Computed values

[harmonic transition-state theory on rev-vdW-DF2] reaction CN* → C* + N* on Al/Co-terminated CoAl(110) precovered with 4.4 N per nm², 0.91 nm² cell (remark: this method missed its lab check on clean surfaces' barriers; the surface itself rearranges): log10 of the forward rate constant in s⁻¹ at 200 °C = -9.5, log10 of the forward rate constant in s⁻¹ at 300 °C = -5.5, log10 of the forward rate constant in s⁻¹ at 400 °C = -2.8